Simulation summary

We ran optPBE-vdW on AgCuMgSiSe4 (I-4, #82) and found that its CBM effective mass is 0.11 mₑ.

When Zn2Hf7O16 (R-3, #148) is calculated with HSE06 hybrid DFT, the calculated min. direct gap is 4.898 eV.

We ran DFT (PBEsol) on WRu2Ga (P4/mmm) and found that its bulk modulus B is 279 GPa.

We ran r2SCAN meta-GGA on NaPbRhH6 (F-43m) and found that its CBM effective mass is 0.47 mₑ.

We ran HSE06+D3 on CBrAs (R3m, #160) ((0001) plane strained biaxially by -1.5%, remaining dimensions unchanged) and found that its average nearest-neighbor distance ⟨d_NN⟩ is 1.698 Å, its smallest first-neighbour distance of arsenic is 1.656 Å and its d_max from As to its first coordination shell is 1.656 Å.

When Hf4SnS9Se (P3m1, #156) is calculated with HSE06+D3, the atomic volume is 23.2 A^3/atom.

When Mg3HfCo8 (P3m1, #156) is calculated with PBEsol+DMFT, the long-time d-shell moment in the paramagnet (maximum over sites) is 0.462 μB, the maximum instantaneous local moment of a d shell is 1.478 μB and the m*/m_band is 1.717.

We ran HSE06 hybrid DFT on Na2SeS (P63mc) (-1.6% biaxial strain in the (10-10) plane) and found that its CBM effective mass is 0.45 mₑ.

When stannite Ag2ZnSnS4 is calculated with MS-PBEl, the calculated bandgap is 0.56 eV.

We ran DFT (PBEsol) on Pb2HfSnO6 (Fm-3m) and found that its CBM effective mass is 0.28 mₑ.

When SrFeSb2O6 (R3, #146) is calculated with MACE-MPA-0 (machine-learned potential), the atomic volume is 15.9 A^3/atom.

We ran Stillinger-Weber (force field) on Cd5S4Se (R3m, #160) ((0001) in-plane biaxial strain of -1%) and found that its strain energy E_s is 2.078 meV/atom and its ⟨σ_∥⟩ (tension positive) is -1.351 GPa.

We ran HSE06 hybrid DFT on Y2MnS4 (Fd-3m) (+3% uniaxial strain along [001], other dimensions held) and found that its magnetic moment per atom is 0.71 μB/atom.

When Fe2CrCSn (P4/mmm, #123) ((001) in-plane biaxial strain of -1%) is calculated with PBEsol+DMFT, the long-time d-shell moment in the paramagnet (maximum over sites) is 0.896 μB, the maximum instantaneous local moment of a d shell is 2.085 μB and the m*/m_band is 2.375.

We ran DFT (PBEsol) on Ti3NbCu2 (P4/mmm, #123) ((100) in-plane biaxial strain of +1.2%) and found that its density of states within about 0.2 eV of the Fermi energy is 1.472 states/eV per atom and its ⟨σ_∥⟩ (tension positive) is -0.549 GPa.

When Ag2SiS3 (P2_1/c, #14) ((001) plane strained biaxially by +3%, remaining dimensions unchanged) is calculated with HSE06 hybrid DFT, the calculated min. direct gap is 2.654 eV.

We ran HSEsol on Rh3ReAs4 (Pm, #6) ((001) in-plane biaxial strain of +2%) and found that its atomic volume is 15.3 A^3/atom.

When MnPtNi4 (Cmmm, #65) is calculated with DFT (PBEsol), the min. optical phonon freq. at Γ (imag. as negative) is 144.1 cm⁻¹.

When GaB4As3PSb (P1, #1) (external pressure of 3 GPa) is calculated with DFT (PBEsol), the atomic volume is 15.1 A^3/atom.

We ran r2SCAN meta-GGA on Cd6S2Se3Te (Cm, #8) and found that its m_h* (harmonic average over directions) is 0.316 mₑ.

We ran DFT (PBEsol) on Pb2FeNbO6 (Fm-3m, #225) (remark: not the ground state) and found that its atomic volume is 12.6 A^3/atom.

We ran PET-OMat-S (machine-learned potential) on ScIn2B2N5 (R3m) and found that its formation energy per atom is -0.15 eV per atom.

When IrNi6Cu (P4/mmm, #123) is calculated with r2SCAN+rVV10 (remark: doubtful: it includes the strain energy of another functional's geometry), the formation energy per atom is 0.03 eV per atom.

We ran DFT-LDA on TiSe2 (Pnma, #62) and found that its density of states within about 0.4 eV of the Fermi energy is 0.333 states/eV per atom.

When ZrRuCoMg (F-43m) is calculated with r2SCAN meta-GGA (remark: without LO-TO splitting), the top zone-centre optical mode is 315 cm⁻¹.

When NiPd2CuSn4 (C2/m, #12) is calculated with DFT (PBEsol), the Θ_D (elastic) is 255.9 K.

We ran r2SCAN meta-GGA on PdCu4Sn (F-43m, #216) and found that its atomic volume is 13.7 A^3/atom.

When Cd5ZnS5Te (P3m1, #156) is calculated with MACE-MPA-0 (machine-learned potential), the formation energy per atom is -0.60 eV per atom.

We ran DFT (PBEsol) on Fe3Ir2PdNi6 (Pmm2, #25) ((001) in-plane biaxial strain of -2.4%) and found that its density of states within about 0.4 eV of the Fermi energy is 1.032 states/eV per atom, its spin polarization ratio near the Fermi energy is -26.94 %, its largest atomic spin magnetic moment is 2.938 μB, its strain energy E_s is 14.46 meV/atom and its ⟨σ_∥⟩ (tension positive) is -8.707 GPa.

We ran DD-RSH-CAM on Mg2LaTaO6 (R-3) (at 5 GPa) and found that its calculated bandgap is 7.15 eV.

We ran DFT-LDA on Ti6NbAl5 (P2/m, #10) (+3% shear, axes [100] and [010]) and found that its density of states within about 0.4 eV of the Fermi energy is 0.863 states/eV per atom.

We ran PBEsol+DMFT on NbHfB2 (Amm2, #38) and found that its long-time d-shell moment in the paramagnet (maximum over sites) is 0.076 μB and its maximum instantaneous local moment of a d shell is 1.693 μB.